First-principles data

| Crystal | Space group | Theory | Formation energy from the elements [eV atom⁻¹] |
|---|---|---|---|
| tetragonal La3ZrPd12 | #123 | r²SCAN | -0.8 |
| Cs3TlCa2Br9 | P-3m1 | r2SCAN+rVV10 | -1.9 |
| PbCuHgO4 | Imma | r2SCAN+U | -0.8 |
| monoclinic Eu3Zr(PO4)4 | #8 | r²SCAN | -3.0 |
| ScNiRuAl | Pmmm | r²SCAN | -0.7 |
| monoclinic CsZnVCl6 | #5 | r2SCAN+U+rVV10 | -1.6 |
| orthorhombic ordered Cu3Sn0.5Ge0.5 | #25 | r²SCAN | 0.0 |
| rhombohedral CaCuZnAl | #160 | r²SCAN | -0.3 |